First-principles data

Formula & Space group & Method & Mean atomic volume [Å3/atom] \\
\hline
PaPt3 & P63/mmc, No. 194 & r2SCAN & 18 \\